formula & symmetry & experimental value & method & remark & result \\
\hline
rhombohedral KSe2Tl & R-3m & - & r2SCAN & - & formation energy from the elements -0.71 eV/atom \\
monoclinic Na2O6OsRu & P2_1/c & - & r2SCAN & - & theoretical VBM–CBM gap 0.05 eV \\
KCrS & P4/nmm & - & r2SCAN & - & largest site-resolved magnetic moment 3.65 Bohr magnetons; μ_0M_s 0.00 T; magnitude of the spin polarization at the Fermi level 0.0 %; lowest energy among non-FM spin configurations, referenced to FM -506 meV per magnetic atom \\
orthorhombic Cs2P2Pt & Cmcm & - & r²SCAN+rVV10 & - & formation energy from the elements -0.68 eV/atom \\
rhombohedral Mo3O6V & R3 & - & r²SCAN+U & - & magnetization M 0.10 μB per atom \\
tetragonal KMnSb2Zn & I-4m2 & - & r2SCAN & - & largest site-resolved magnetic moment 4.07 Bohr magnetons; μ_0M_s 0.33 T; magnitude of the spin polarization at the Fermi level 100 %; lowest energy among non-FM spin configurations, referenced to FM 16 meV per magnetic atom \\
tetragonal Mn4NaO8 & P4_2/m & - & r²SCAN+U & - & theoretical VBM–CBM gap 1.25 eV \\
MoCl3 & Pnna & MoCl3 (monoclinic): density 3.74 g/cm³ (298 K) & r²SCAN+U+rVV10 & - & density ρ 3.41 g cm⁻³; energy relative to competing phases 44 meV atom⁻¹ \\
rhombohedral AgBa2ClO2 & R-3m & - & DD-r²SCANH with spin-orbit coupling & - & E_g^dir − E_g (DD-r2SCANH) 0.01 eV \\
B2O2NH & C2 & - & HSE06 & - & theoretical VBM–CBM gap 6.29 eV \\
Ca2AsCl & R-3m & - & r2SCAN & - & magnetization M 0.00 μB per atom \\
cubic ordered Hf0.5Ti0.5F3 & Fm-3m & - & r2SCAN & - & magnetization M 0.00 μB per atom \\
orthorhombic Na2O6TeV & Ima2 & - & r2SCAN & - & magnetization M 0.00 μB per atom \\
tetragonal AlCuLi2P2 & P-4m2 & - & HSE06 & - & theoretical direct band gap 1.65 eV \\
trigonal LiO2V & P3m1 & - & r²SCAN+U & - & formation energy from the elements -2.44 eV/atom \\
Rb2SiF6 & Fm-3m & - & r²SCAN+rVV10 & - & volume per atom 15.9 Å3/atom \\
trigonal Au7IP10 & P-31m & - & an optimally tuned hybrid with spin-orbit coupling & - & theoretical VBM–CBM gap 0.97 eV \\
tetragonal Ba2HfMoO6 & I4/mmm & - & r²SCAN+U & - & magnetization M 0.00 μB per atom \\
triclinic BaSe6Sn2Zn & P1 & - & r2SCAN & - & magnetization M 0.00 μB per atom \\
tetragonal AcLaNiO4 & I4mm & - & r2SCAN & - & formation energy from the elements -2.95 eV/atom \\
NiCo2O2(BO3) & P2/m & - & r2SCAN & the magnetic order is undecided & largest site-resolved magnetic moment 2.45 Bohr magnetons; μ_0M_s 0.15 T; magnitude of the spin polarization at the Fermi level 49 % \\
MnSnBr4 & P21212 & - & r²SCAN+U+rVV10 & - & formation energy from the elements -0.99 eV/atom \\
triclinic AuI4Li & P-1 & - & HSE06 & - & theoretical direct band gap 1.44 eV \\
orthorhombic B4Cr & Immm & - & r2SCAN & - & formation energy from the elements -0.26 eV/atom \\